First-principles data

compound & symmetry & system & method & remark & result \\
\hline
WCaO$_4$ & #88 & at p = 3 GPa & PET-OMat-S (machine-learned potential) & - & lowest Γ-point phonon frequency excluding acoustic modes (imaginary reported as negative) 64.97 cm^-1 \\
Ge$_2$BiNbO$_6$ & #146 & - & rVV10 & without LO-TO splitting & maximum zone-center phonon frequency (no LO-TO splitting) 658 cm^-1 \\
PtBa$_4$P & #10 & (010) biaxial strain, ε = +1% & HSE06 & - & average volume per atom 49.6 Å^3/atom \\
CdMgSSe & #156 & at p = 4 GPa & r2SCAN & - & average volume per atom 24.1 Å^3/atom \\
Ru$_5$NiTi & #123 & - & AM05 & - & density of states N(E) averaged over approximately E$_F$ ± 0.2 eV 1.285 states/eV per atom \\
InCuGe & #216 & - & PBEsol & - & average volume per atom 19.6 Å^3/atom \\
Al2Te3 & R-3m & - & rVV10 & - & average volume per atom 28.2 Å^3/atom \\
Ta$_6$C$_5$ & #12 & (001) biaxial strain, ε = -2% & HSE06 & - & average volume per atom 11.6 Å^3/atom \\
Sc$_2$CuLiTe$_4$ & #121 & - & HSE06 & - & lowest Γ-point phonon frequency excluding acoustic modes (imaginary reported as negative) 44.53 cm^-1 \\
LiNbO3-type SnZnO$_3$ & - & +2.25% [0001] uniaxial strain & r²SCAN+D3(BJ)-ATM & without LO-TO splitting & maximum zone-center phonon frequency (no LO-TO splitting) 697 cm^-1 \\
AgLaSrSe$_3$ & #12 & - & PBEsol+D3(BJ) & doubtful: it includes the strain energy of another functional's geometry & ΔE$_f$ -1.55 eV atom⁻¹ \\
Ga$_4$HgZnAg$_2$Pr$_2$ & #21 & - & PET-OMat-S (machine-learned potential) & - & modulus of rigidity (Hill average) 32.40 GPa; polycrystalline Young's modulus (Hill) 84.53 GPa; Poisson's ratio (Voigt–Reuss–Hill average) 0.304; polycrystalline P-wave velocity 3.744 km s⁻¹; aggregate shear-wave velocity V$_S$ 1.985 km s⁻¹; θ$_D$^el 239.2 K \\
AlSc$_4$N$_5$ & #87 & - & PET-OMat-S (machine-learned potential) & - & average volume per atom 11.0 Å^3/atom \\
InKCs$_2$I$_4$ & #10 & - & PBEsol & - & average volume per atom 48.0 Å^3/atom \\
AuNa$_4$IBrCl & #10 & - & PBEsol & - & aggregate shear-wave velocity V$_S$ 1.615 km s⁻¹; θ$_D$^el 179.2 K \\
antiperovskite Ca3SnO & Pm-3m & - & vdW-DF2 & without LO-TO splitting & maximum zone-center phonon frequency (no LO-TO splitting) 282 cm^-1 \\